1. SnZn₄Se₅ in Imm2: DFT-HSE06 (remark: without LO-TO splitting) highest Γ-point phonon frequency 221 cm⁻¹